DFT results

* gaseous HfF4, name: hafnium tetrafluoride: r2SCAN-D4//ωB97X-D3(BJ) (remark: not checked against measurements) vertical ionization energy 13.82 eV, adiabatic ionization energy 13.72 eV, adiabatic electron affinity 0.43 eV, anion vertical detachment energy 2.19 eV
* Cl_ad on the Si-terminated tetragonal WSi2(112) slab already carrying Si adatoms at an areal density of 14.5 nm⁻², 1.24 nm² surface supercell: RPBE//rev-vdW-DF2 (remark: the same calculation in rev-vdW-DF2 missed its lab check on clean surfaces; the surface itself rearranges; the search may have missed a lower arrangement of the layer) adsorption energy (negative if bound) -3.50 eV, change in adsorption energy from the clean surface (positive if weaker) -0.01 eV
* amorphous In-Ga-Zn-O (In:Ga:Zn = 2:3:1), O atom (bonded to 1 In, 1 Ga and 2 Zn; 2.43 Å from the defect) at an O vacancy holding one H (charge -1; as H on metal; the missing O was bonded to 1 In and 2 Ga; nearest metals Ga at 1.8 Å, Ga at 1.8 Å, In at 2.1 Å, Ga at 3.6 Å and Ga at 3.6 Å): r2SCAN meta-GGA (remark: such values missed their lab check; a learned potential made the glass; it may ionize in a larger cell; metals trap two of the electrons, and in HSE06 such forms are almost never as stable as charge +1) quadrupole coupling C_Q of ¹⁷O 4.10 MHz, field-gradient asymmetry η 0.37
* gaseous MoO2EtCl, name: chloro(ethyl)dioxomolybdenum: ωB97M-V without VV10//ωB97X-D3(BJ) dipole moment 2.96 D
* titanium disilicide (space group #70), C54, lattice parameters b < a < c, pure shear stress on (001) in the [010] direction: DFT (PBEsol) true shear stress (at 21% shear strain) 20.3 GPa
* perovskite SrHfO3 with 1 Al for Hf and 1 Ta for Hf in 8 formula units, lowest arrangement found, stress-free, space group P-1, pseudocubic axes a ≤ b ≤ c: DFT-LDA (remark: the same calculation in PBEsol on the r2SCAN+rVV10 structure missed its lab check) optical permittivity along a 4.48, optical permittivity along b 4.48, optical permittivity along c 4.49
* gas-phase reaction Al(CH3CH(CH2)CH3)2Cp → AlH(CH3CH(CH2)CH3)Cp + CH3C(CH2)CH3: ωB97M-V//PBE0-D3(BJ) (remark: this method missed its lab check) reaction enthalpy at 298 K 105.3 kJ/mol
* Si0.5Ge0.5(100)-(2×1), with one H on each dimer atom, then modified (added HCl: 0.8 per nm²), recoil ejection of Cl from the surface, kick along the outward normal to the Cl atom, which has 1 Cl-Si bond to the surface and is outermost, 1.22 nm² cell at 0 K, one trajectory after a recoil of 4.99 eV: r2SCAN molecular dynamics force pulling the Cl back (at 10.19 fs) 2.48 eV/Å, force pulling the Cl back (at 22.48 fs) 2.22 eV/Å, force pulling the Cl back (at 35.68 fs) 1.79 eV/Å, force pulling the Cl back (at 53.28 fs) 1.11 eV/Å, force pulling the Cl back (at 77.48 fs) 0.42 eV/Å
* gas-phase dissociative electron attachment e⁻ + BF3(PMe3) → BF2(PMe3) + F⁻: PBE0-D3(BJ)//ωB97X-D3(BJ) (remark: not checked against measurements) thermochemical threshold energy at 0 K 3.47 eV
* gaseous AsH2(SMe), name: (methanethiolato)arsine: ωB97M-V//ωB97X-D3(BJ) (remark: not checked against measurements) vertical ionization energy 9.01 eV, adiabatic ionization energy 8.61 eV, adiabatic electron affinity 0.06 eV, anion vertical detachment energy 1.23 eV
* gas-phase reaction GaMe2(OPh) → GaMe2 + OPh: r2SCAN-D4//PBE0-D3(BJ) (remark: not checked against measurements) bond dissociation enthalpy at 298 K 322.6 kJ/mol
* Al2O3 in non-crystalline form, one Kr atom: r2SCAN on r2SCAN+rVV10 geometries (remark: not checked against measurements; a learned potential made the glass) solution energy at the lowest site (from the free gas, negative if bound, median over 5 cells) 2.05 eV